Simulation summary

Within HSEsol, W_Ni in Cu3Au-type Ni3Sn (1 out of 24) is found to have a density of states N(E) averaged over approximately EF ± 0.4 eV of 0.426 states/eV per atom.